Simulation summary

At the r²SCAN level, interstitial K in amorphous Ga₂O₃ (defect charge +1, ensemble average over cells) (remark: a learned potential made the glass) shows a saddle-point strain energy of the amorphous network during migration of 2.62 eV.